Computed values

Within PET-OMat-S (machine-learned potential), a (11-20) slab of HfMg (space group P-6m2) (4.6 Å film) is found to have a γ_surf of 1.21 J/m^2. Within RPBE, a (0001) slab of ScInO3 (space group R-3) (4.7 Å film) (remark: doubtful: it includes the strain energy of another functional's geometry) is found to have a γ_surf of 1.12 J/m^2.